Simulation summary

| Compound | Symmetry | Method | Log moment slope with log volume | Hydrostatic bulk modulus [GPa] |
|---|---|---|---|---|
| cubic MnSb3 | Im-3 | r²SCAN+rVV10 | 0.97 | 39.7 |